monoclinic ordered Rb0.5K0.5O [C2/c] by DFT (LDA) => mean electronic relative permittivity 2.759, long-wavelength refractive index (mean over directions) 1.661
tetragonal MgGa2SiN4 [I-42m] by DFT (PBEsol) => shear modulus (Hill average) 103.4 GPa, Young's modulus (Hill average) 261.9 GPa, elastic constant C11 286.2 GPa, elastic constant C12 131.3 GPa, elastic constant C13 153.2 GPa
YN2 [C2/c] by GAM => energy of formation -0.4 eV per atom
rhombohedral ordered Sn0.25Ge0.75 [R3m], +1% biaxial (0001) strain at constant perpendicular cell length by hybrid DFT (HSE06) => calculated band gap 0.0 eV
EuGe2-type barium silicide by PBEsol+SOC => density of states within about 0.2 eV of the Fermi level 0.329 states/eV per atom, mean Fermi velocity 5.502 10⁵ m/s
LaSc5O9 [Cm], -2.4% uniaxial strain along [010], other dimensions held by DFT (r2SCAN) => mean distance to the nearest neighbour 2.085 Å, shortest distance from La to its first shell of neighbours 2.262 Å, longest distance from La to its first shell of neighbours 2.572 Å
rhombohedral BaCaCuAl [R3m] by DFT (r2SCAN) => volume 34 Å³ per atom
hexagonal ordered VSe1.5Te0.5 [P-6m2] by r2SCAN+D3(BJ) => elastic constant C13 13.16 GPa, elastic constant C33 43.83 GPa, elastic constant C44 11.66 GPa, largest spin moment on one atom 1.174 μB, Poisson's ratio (Hill average) 0.276